Compound & Space group & System & Theory & Result \\
\hline
orthorhombic TaTiSi$_2$ & Cmmm & +0.8% biaxial strain in the (010) plane & PET-OMAD-S (machine-learned potential) & total energy per atom referenced to zero strain 2.016 meV/atom; avg. in-plane stress (+ = tension) 2.644 GPa \\
trigonal ZrSnS$_4$ & P$\bar{3}$m1 & - & PBE+D3(BJ) & average volume per atom 22 A^3/atom \\